Simulation summary

Compound	Space group	System	Theory	Remark	Result
In3Sc4N7	No. 160	-	HSE06	-	formation energy -1.06 eV per atom
Pt2Ir2Ba4C3N	No. 69	-	optB86b-vdW	-	density of states within about 0.4 eV of the Fermi level 0.412 states/eV per atom
ordered RbCl0.25Br0.75	No. 221	-	LDA	-	theoretical smallest direct gap 3.948 eV
ordered ScAl0.5In0.5	No. 225	in the unit cell of Sc2ZnIn	PBEsol	without LO-TO splitting	highest zone-center phonon frequency 262 cm⁻¹
Cs3PS3	R3m	-	LDA	-	formation energy -1.08 eV per atom
Al4Pd3Fe	No. 123	-	r²SCAN	without LO-TO splitting	highest zone-center phonon frequency 412 cm⁻¹
ordered Ba0.5Sr0.5Mg2InGa	No. 38	-	r²SCAN	-	mean distance from Sr to its 16 nearest neighbours 3.716 Å
CsH2As	No. 5	-	PET-MAD-S 1.6+D3(BJ) (machine-learned potential)	-	bulk modulus 13 GPa